Simulation summary

GGA-PBEsol run on HfTiCu₂Ge₂ (1 0 0) surface in I4mm, 7.4 Å film finished: average nearest-neighbor distance = 2.540 Å, height difference between the highest and lowest nuclei in the film = 6.038 Å, shortest interatomic contact = 2.486 Å
GGA-PBE run on WPb₂ (0001) surface in P6₂22, 12.7 Å film finished: average nearest-neighbor distance = 2.909 Å, height difference between the highest and lowest nuclei in the film = 10.78 Å, shortest interatomic contact = 2.722 Å
GGA-PBEsol run on ZrMoP (101̄0) surface in P6̄2m, 17.9 Å film finished: average nearest-neighbor distance = 2.554 Å, height difference between the highest and lowest nuclei in the film = 16.43 Å, shortest interatomic contact = 2.412 Å
r²SCAN run on NiRu in P4/mmm, (110) surface, 10.9 Å film finished: average nearest-neighbor distance = 2.515 Å, height difference between the highest and lowest nuclei in the film = 8.991 Å, shortest interatomic contact = 2.479 Å